Computed values

optB88-vdW predicts that NaLiZnGeSe4 (Pc) (remark: doubtful: it includes the strain energy of another functional's geometry) has an energy of mixing from Li2ZnGeSe4 and Na2ZnGeSe4 in the Pc structure of 23.48 meV/atom.